First-principles data

We ran rSCAN on layered LiRhO2 and found that its computed direct band gap is 1.803 eV.

When the (010) surface of Ga4AlAs5 (Cm) (6.0 Å film) is calculated with r²SCAN+D3(BJ), the computed direct band gap is 1.015 eV. Experiment gives Al0.2Ga0.8As (alloy, F-43m) a band gap of 1.76 eV (film, low temperature, -400 mV bias, photocurrent onset).

When KCaBr3 (R-3) is calculated with TM, the computed direct band gap is 4.800 eV.

When the SrTe2 (100) surface (No. 140) (6.9 Å slab) is calculated with WC, the computed direct band gap is 1.256 eV.

We ran DFT-r2SCAN on La4CoCl5 (No. 12) and found that its computed direct band gap is 0.388 eV.

We ran DFT-HSE06 on the SrCa2Te3 (010) surface (No. 71) (6.4 Å slab) and found that its computed direct band gap is 2.842 eV.

We ran PBE0@PBE on a two-dimensional crystal of 2H-tungsten telluride (4-layer-thick film) and found that its computed direct band gap is 2.114 eV.

We ran TASK on BaAg2SiSe2Te2 (No. 5) and found that its computed direct band gap is 1.451 eV.

When AcTlSe2 (No. 166) is calculated with DFT-HSE06, the computed direct band gap is 2.500 eV and the hole effective mass (harmonic mean over directions) is 0.323 m₀.

We ran DFT-HSE06 on the AcZnAsO (100) surface (No. 129) (8.3 Å slab) and found that its computed direct band gap is 1.734 eV.

We ran r²SCAN+rVV10 on a two-dimensional crystal of PbCdBr2I2 (No. 12) (4-layer-thick film) and found that its computed direct band gap is 3.100 eV.

We ran DFT-PBEsol on the Rb2MgClBr3 (100) surface (No. 71) (10.0 Å slab) and found that its computed direct band gap is 3.957 eV.